intermediate in the gas-phase ligand-exchange reaction Ti(CH3)Cl3 + AlH(CH3)2 → TiH(CH3)Cl2 + Al(CH3)2Cl, on the singlet surface, new bonds made with the old ones still present / PBE0-D3(BJ)//ωB97X-D3(BJ) (remark: not checked against measurements) / ΔH(298 K) relative to separated reactants: -94.8 kJ/mol
amorphous mixed oxide of indium, gallium and zinc in the atomic proportions 1:4:1, O atom (bonded to 3 Ga; 3.78 Å from the defect) at an O vacancy holding one H (charge -1; as H on metal; the missing O was bonded to 2 Ga; nearest metals Ga at 1.9 Å, Ga at 2.3 Å, Zn at 2.6 Å, Ga at 2.9 Å and Zn at 3.0 Å) / HSE06 on r2SCAN geometries (remark: such values missed their lab check; a learned potential made the glass; metals trap two of the electrons, and in HSE06 such forms are almost never as stable as charge +1; the sign means little, as η is near 1) / ¹⁷O quadrupole coupling C_Q (eQV_zz/h): 5.46 MHz
α-quartz SiO2, carbon–sodium defect pair (C(O)–Na(i)), ground-state configuration in each charge state / HSE06 (remark: not checked against measurements) / (0/-1) defect level above the top of the valence band: 4.33 eV / pressure coefficient of the (0/-1) transition level relative to the valence band maximum: 1 meV/GPa / linear pressure coefficient of E_CBM − ε(0/-1): 104 meV/GPa
NbSi2 [P6222], cadmium on the niobium site (Cd(Nb)) / r²SCAN (remark: not checked against measurements) / solution energy of Cd relative to bulk Cd and bulk Nb: 4.62 eV
Al0.67Sc0.33N (wurtzite), Ca content 2.08% and Ti content 2.08% of cation sites, unstressed, one Al30Sc16TiCaN48 SQS, +P to −P along the lowest unconstrained path located, 48 f.u. switched / r2SCAN+rVV10 / volume per cation site (TS): 22.12 Å³ / saddle-point c/a ratio: 1.247 / computed energy gap (at the transition state): 1.8 eV
non-crystalline InGaZnO4, O atom (bonded to 1 Ga and 2 Zn; 3.11 Å from the defect) at interstitial H (charge -1; as H on metal; nearest metals Ga at 1.7 Å, Zn at 1.7 Å, Zn at 2.7 Å, Ga at 3.3 Å and Ga at 3.3 Å) / r²SCAN (remark: not checked against measurements; a learned potential made the glass; usually not the lowest form at this charge; includes a lasting rearrangement of the glass; without the cell's charged background, about 0.2 eV higher per unit of positive charge; with the core hole its sign may differ) / initial-state oxygen 1s core-electron binding energy minus its mean value in the film without defects: 0.04 eV / initial-state O 1s core-level binding energy shift relative to the same atom in the defect-free structure: -0.10 eV
pseudomorphic Si0.5Ge0.5/Si(001), Si atom (bonded to 2 Si at 2.36 to 2.37 Å and 1 Ge at 2.56 Å; 2.0 Å from the defect's centre; 0.8 Å into the Si from the interface) at a Ge vacancy (charge 0; 0.7 Å into the Si0.5Ge0.5 from the interface) in a stack / HSE06 (remark: one small model of the interface; includes a wider rearrangement of the stack; atoms move off their sites) / q_IAO(Si) in the ground state: 0.01 e
a-In-Ga-O (cation ratio In:Ga = 2:1), O atom (bonded to 2 In and 1 Ga at 1.92 to 2.13 Å) (the higher in coupling of 2 such), melt-quench model no. 3, without defects / r²SCAN (remark: such values missed their lab check; a learned potential made the glass) / ¹⁷O quadrupole coupling C_Q (eQV_zz/h): 4.73 MHz / asymmetry ηQ of the quadrupole coupling tensor: 0.41
Ge–Si oxidation reaction between HO2⁻ and the GeH2(SiH3)–SiH3 molecular cluster model of SiGe in aqueous solution, 1 extra explicit H2O, etchant concentration 1 mol/L, multi-step oxidative route / ωB97M-V/SMD//B3LYP-D4 (remark: this method missed its lab check; with so few waters the barrier may be far off; ωB97M-V's barriers for Ge and SiGe are far above those from measured etch rates) / implicit solvation term in ΔG‡ (25 °C): 4.0 kJ/mol / ZPE contribution to ΔG‡ at 25 °C: -3.8 kJ/mol / thermal enthalpy term ΔH‡_therm of the Gibbs energy of activation at 25 °C: -2.0 kJ/mol
O migration toward the interior of CoAl at its Al/Co-terminated (110) facet, adsorbed oxygen at 4.4 atoms per nm² (3 per cell), only the most loosely bound atom below the surface, moving from its most favorable site at most 2.15 Å deep to the most favorable one between 2.15 and 4.3 Å deep / RPBE on rescaled rev-vdW-DF2 geometries (remark: not checked against measurements; not the effective barrier, as the route passes a lower minimum that would trap the atom) / ETS − EIS without zero-point energy: 1.36 eV
gas-phase reaction AlMeCl2 + HF → AlFCl2 + CH4 / ωB97M-V//PBE0-D3(BJ) (remark: not checked against measurements; the reactants first form a complex; the barrier from the reactants' complex may be much higher) / one-step free-energy barrier at T = 298 K and p = 1 bar, measured from the isolated reactants: 28 kJ/mol
an adlayer of AlF on Rh(100), 1.16 nm² cell / RPBE//rev-vdW-DF2 (remark: not checked against measurements) / average adsorption energy per adsorbate at a coverage of 12.0 nm⁻² (negative if bound): -3.15 eV / average adsorption energy per adsorbate at a coverage of 13.8 nm⁻² (negative if bound): -3.00 eV
MoN [Pnma], germanium diffusing by the vacancy mechanism, Mo-site substitution plus Mo vacancy, b < c < a cell convention / PBEsol on r2SCAN geometries (remark: the same calculation in r2SCAN missed its lab check; the perfect host can distort, which makes this less sure; a structure wasn't relaxed in its final electronic state) / diffusion activation energy at constant vacancy concentration: 2.26 eV
interstitial O near SiO2 on Si-strained Si0.5Ge0.5(001), within amorphous SiO2, 2.4 Å off interface 1, attached to 2 Si in charge state q = 0, to 2 Si in charge state q = -2 / HSE06 (remark: one site in one model; the defect moves or rebonds away from this site) / net spin magnetic moment in charge state 0: 0.00 Bohr magnetons / O–Si bond length, the shortest bond of the O atom, in charge state 0: 1.614 Å / IAO partial charge on O (charge state 0): -0.93 e
thermal ALD of Pt on Pt(111) from Pt(MeCp)(CH3)3, then CH3CH2I, then H2, doses: 10 Pa for 2 s then 100 Pa for 10 s then 100 Pa for 10 s, with 5 s purges / a mean-field microkinetic model on rev-vdW-DF2 (worse than guessing on published processes) (remark: this model missed its lab check; the model has no sink for the precursor's carbon, so any that stays limits growth; by-products leave only because the model's crowding weakens their binding; self-limited growth, with solid C favoured) / net Pt deposition per ALD cycle at 400 °C: 1.0 atoms/nm²
(2×1)-reconstructed Ge(100) surface with one Ge–OH and one Ge–H per dimer, all Ge–OH on the same side of the row, Cl atom (in Cl2HSi; bonded to Si; one of 2 alike) of reacted SiH2Cl2 (split into Cl2H2OSi (with OH from the slab, with no bond to the surface) and H (on Ge)), surface coverage 0.78 nm⁻² / r2SCAN ΔSCF on r2SCAN+rVV10 geometries (remark: not checked against measurements; other products may be lower) / EB(Cl 2p3/2) − EB(Cl 2p3/2, Cl bonded to Si in SiH2Cl2 gas): -1.55 eV / initial-state contribution to the Cl 2p3/2 core-level shift relative to Cl bonded to Si in gas-phase SiH2Cl2: -0.20 eV / final-state term of ΔBE(Cl 2p3/2) vs. gas-phase SiH2Cl2 (reference Cl bonded to Si): -1.35 eV